[Hartree-Fock+SOC] CdHgSTe [Pmm2]: volume = 32 Å³/atom
[GGA-PBEsol] TiHfO4 [I41/a]: calculated smallest direct gap = 3.342 eV
[LDA] Na4AgCl5 [R-3m]: volume = 20 Å³/atom
[HSE06] CuSrAsF [P4/nmm], applied [100]–[001] shear of +3.38%: lowest optical phonon at the zone centre (negative if imaginary) = 63.50 cm⁻¹
[HISS] CuZnAu₄Cd₂Ba₂ [C222]: calculated band gap = 0.0 eV
[HSE06] tetragonal SrC₂, +1.2% (110) biaxial strain: calculated smallest direct gap = 3.797 eV, energy relative to the unstrained cell = 2.341 meV/atom, mean in-plane stress, positive in tension = 1.638 GPa
[MACE-MPA-0 (machine-learned potential)] TiW₂Ta [Imm2], at the lattice parameters of TaW₂Mo: lowest optical phonon at the zone centre (negative if imaginary) = 127.8 cm⁻¹
[PET-MAD-S 1.6+D3(BJ) (machine-learned potential)] Zn₃Cd₃SeTe₅ [P3m1]: energy of formation = -0.6 eV/atom
[GW (G₀W₀@HSE06)] CuGeF₆ [P-1], -1% (001) biaxial strain: calculated band gap = 8.6 eV
[revTPSS] RhHfP [P-62m]: volume = 15 Å³/atom
[GGA-PBEsol] IrMnTe [F-43m]: elastic Debye temperature = 208.5 K
[GGA-PBEsol] Cd₂AgCuBa₂S₅ [Cm]: volume = 23 Å³/atom